First-principles data

At the DFT-PBEsol level, In$_4$AsBi$_3$ [P$\bar{4}$3m, no. 215] shows an isotropic shear modulus μ (Hill approximation) of 15.31 GPa, a Hill-averaged Young's modulus of 40.66 GPa, a c$_{11}$ of 53.68 GPa, a c$_{12}$ of 32.32 GPa, a c$_{44}$ of 19.48 GPa and a Poisson's ratio (Voigt–Reuss–Hill average) of 0.328.
At the r²SCAN+D3(BJ) level, SrCd2As2O8 [R-3] shows a Γ-point frequency of the computational cell's topmost phonon branch of 878.0 cm⁻¹.